First-principles data

* monoclinic ZrO2 (space group P21/c), Mg-Y pair (Mg_Zr–Y_Zr), charge 0, spin 1/2, about C1 symmetry, nucleus: O with 1 O at 1.32 Å, 1 Mg at 2.30 Å and 1 Zr at 2.32 Å, with the most spin: DD-PBE0 on HSE06 geometries (remark: the sign means little, as η is near 1) quadrupole coupling eQVzz/h of ¹⁷O 15.1 MHz
* Hf-N scission by HF at an oxidized Hf nitride surface (aqueous, cluster model HfF3-NH2), microsolvated by 3 extra waters, 1 mol/L etchant, metal binds the entering ligand first: ωB97M-V/SMD//B3LYP-D4 (remark: this method missed its lab check; includes the metal's uptake of water; the metal may hold too few waters) electronic energy of the reactant complex relative to the separated reactants -215.0 kJ/mol, electronic energy of the first transition state relative to the separated reactants (Hf-F forms and H transfer) -180.2 kJ/mol, electronic energy of the intermediate relative to the separated reactants (with the bond whole and a new group other than water on the metal) -262.1 kJ/mol, electronic energy of the second transition state relative to the separated reactants (Hf-N breaks) -222.0 kJ/mol, electronic energy of the product complex relative to the separated reactants -273.1 kJ/mol
* non-crystalline In–Ga–Zn oxide with [In]:[Ga]:[Zn] = 1:2:1, Ga atom (bonded to 4 O; to 5 O without the defect; 4.00 Å from the defect) at an O vacancy holding one H (charge -1; as H on metal; the missing O was bonded to 2 Ga and 1 Zn; nearest metals Ga at 1.4 Å, Ga at 2.1 Å, Zn at 2.6 Å, Ga at 2.9 Å and Ga at 3.1 Å): r²SCAN (remark: such values missed their lab check; a learned potential made the glass; it may ionize in a larger cell; metals trap two of the electrons, and in HSE06 such forms are almost never as stable as charge +1) quadrupole coupling C_Q of ⁷¹Ga 14.9 MHz, field-gradient asymmetry η 0.83
* amorphous InGaZnO4 quenched at 3 K/ps, O atom (neighbours Ga at 1.82 Å (which has 4 O), Ga at 1.83 Å (4 O), Zn at 2.00 Å (4 O)), defect-free quenched configuration #7, spectral broadening 1 eV, measured ZnO peak used as the energy calibration standard: r2SCAN with a full core hole (remark: not checked against measurements; a learned potential made the glass) peak cross-section of the O K-edge absorption (1st of 2 peaks) 1.05 Mb, peak cross-section of the O K-edge absorption (2nd of 2 peaks) 0.97 Mb
* clean Si(001)-2×1, band of the symmetric Ge-H stretch of GeH2 bonded to Ge (one mode per cell) at the reacting site after the step Ge2H6(g) → Ge2H5* + H* (at neighbouring atoms of two dimers in one row (bare Si and bare Ge)), 2.4 nm² cell: PBEsol (remark: the product may have lower forms) harmonic wavenumber 2074 cm-1
* hafnon (HfSiO4), interstitial Ta atom, chemical potentials referenced to the elemental phases: rev-vdW-DF2 with HSE06 band edges (remark: a lower state may be missing; an unsure finite-size correction; not checked against measurements) formation energy with Fermi level in mid gap 6.13 eV, most stable charge with Fermi level in mid gap 3 e
* single W adatom on Mo(110) with 0.25 ML Ta substituted into the top layer: transition-state theory on RPBE with r2SCAN+rVV10's prefactor (remark: not checked against measurements; the added element's arrangement is assumed) rate per path of hopping in the easiest direction (25 °C) 7.7e-10 s⁻¹, rate per path of hopping in the easiest direction (100 °C) 1.5e-05 s⁻¹, rate per path of hopping in the easiest direction (250 °C) 1.2 s⁻¹, rate per path of hopping in the easiest direction (400 °C) 630 s⁻¹
* N on C's site with added H near the interface of nitrided SiO2 on the polar faces of 4H-SiC, 3.8 Å deep on the 4H-SiC side of interface 1, nitrided SiO2/Si-face 4H-SiC(0001): HSE06 (remark: one site in one model; not checked against measurements) binding energy (positive if bound) relative to interstitial H 4.9 Å into the 4H-SiC (Fermi level at mid-gap of 4H-SiC) 0.41 eV, binding energy (positive if bound) relative to interstitial H 4.9 Å into the 4H-SiC (Fermi level at the CBM of 4H-SiC) 0.84 eV
* reaction Si2Cl6* → 2 SiCl3* on Ni-terminated δ-Ni2Si(100) (axes b < a < c) precovered with 13.4 Si per nm², lateral cell area: 1.05 nm²: harmonic transition-state theory on optB88-vdW//rev-vdW-DF2 (remark: the same calculation in rev-vdW-DF2 missed its lab check on clean surfaces' barriers; a lower path, on which other bonds change too, may exist; only an estimate, as no saddle converged) log10 of the forward rate constant in s⁻¹ (200 °C) 4.7, log10 of the forward rate constant in s⁻¹ (300 °C) 6.1, log10 of the forward rate constant in s⁻¹ (400 °C) 7.1, log10 of the reaction probability per collision from the gas (300 °C) -4.6
* 4H-SiC (space group P63mc), F-Sc pair (F_C–Sc_Si), 4H polytype, charge -1, spin 1/2, on the hexagonal site of Si and the quasi-cubic site of C, about Cs symmetry, nucleus: Si with 3 C at 1.87 to 1.94 Å, 2.84 Å from the atom with the most spin, mean of 2 alike: PBEsol on HSE06 geometries (remark: the isotropic part lacks core polarization) isotropic ²⁹Si hyperfine coupling a -206 MHz, axial ²⁹Si hyperfine coupling b (A∥ = a + 2b) -22.1 MHz
* transformation of H2O plus Si(OH)3(SiF3) into SiHF3 plus Si(OH)4 under aqueous conditions, 1 M undissociated species in pure water, implicit solvent only: ωB97M-V/C-PCM//B3LYP-D4 (remark: checked against only a few measurements) Gibbs energy of reaction at 25 °C -141.8 kJ/mol
* GaN, Cd-P pair (Cd_Ga–P_N), charge 0, spin 1/2, about Cs symmetry, nucleus: Ga with 4 N at 1.93 to 1.95 Å, 4.91 Å from the atom with the most spin, mean of 2 alike: PBEsol on HSE06 geometries quadrupole coupling eQVzz/h of ⁶⁹Ga -5.22 MHz, net spin on the atom (in its Voronoi cell) 0.004 electrons